With DFT (PBEsol), we obtain for VGaO₃ (P6₃/mmc) a reflectance (589 nm) of 15.10 %, a n at 589 nm of 2.230, a k at 589 nm of 0.273, a n at 193 nm of 2.381 and a k at 193 nm of 1.319.
Calculations on Sr2LiAuIn4 (Amm2) with r²SCAN+rVV10 yield an E_form of -0.52 eV per atom.
Calculations on SnGe8C7 (P3m1) with DFT-LDA yield a DOS within ~0.4 eV of E_F of 0.206 states/eV per atom.
With vdW-DF-C09, we obtain for La₃CuN₃ (P4/mmm) a volume of 17.4 Å³/atom.
With r2SCAN meta-GGA, we obtain for Ba2CoB2O6 (R-3m) (+1.2% biaxial strain in the (0001) plane) a spin polarization around the Fermi energy of -100 %, a largest local magnetic moment (spin contribution) of 2.683 μ_B, an E(ε) − E(0) of 3.069 meV atom⁻¹ and a mean in-plane stress σ_∥ (positive = tensile) of 3.553 GPa.
Calculations on fcc tantalum metal with r2SCAN meta-GGA yield a DOS within ~0.2 eV of E_F of 1.107 states/eV per atom and a mean Fermi speed of 5.852 10⁵ m/s.
With PET-OMAD-S (machine-learned potential), we obtain for BaZn2Bi2 (P-3m1) (remark: without LO-TO splitting) a highest Γ-point phonon frequency of 140 cm⁻¹.
Calculations on CaMg5Se6 (C2/m) (+0.8% biaxial strain in the (100) plane) with WC yield a calculated VBM–CBM gap of 2.17 eV.
With DFT (PBEsol), we obtain for Li₂Ge₂Se₃ (C2/m) an E_form of -0.59 eV per atom.
With DFT (PBEsol), we obtain for Hf₃Sn (Pm3̄m) a K_0 of 120 GPa.
Calculations on Sr₂CaRuO₆ (I4/m) (-0.8% equibiaxial strain in (001)) with DFT-LDA yield a net magnetic moment μ of 0.17 μ_B/atom.
Calculations on ordered CuGa₀.₅Al₀.₅Se₂ (Aem2) with DFT (PBEsol) yield a volume of 21.6 Å³/atom.
With DFT-LDA, we obtain for C₂H₁₈CdN₂O₁₂S₂ (P1̄) (-0.8% equibiaxial strain in (001)) a calculated minimum direct energy gap of 5.063 eV.
With DFT (PBEsol), we obtain for Fe6CoNi5 (P2/m) (at 6 GPa) a DOS within ~0.4 eV of E_F of 0.980 states/eV per atom, a spin polarization around the Fermi energy of -12.65 % and a largest local magnetic moment (spin contribution) of 2.472 μ_B.
Calculations on Mg₂Cd₅Te₇ (R3m) ((0001) biaxial strain, ε_∥ = +2.25%, ε_⊥ = 0) with HSE06 hybrid DFT yield a mean nearest-neighbour (NN) spacing of 2.856 Å, a shortest center-to-vertex distance in the Cd coordination polyhedron of 2.868 Å and a maximum first-shell bond length around cadmium of 2.884 Å.
With DFT-LDA, we obtain for cobalt phosphorus trisulfide (CoPS₃) (C2/m) (remark: doubtful: it includes the strain energy of another functional's geometry) an E_form of -0.40 eV per atom.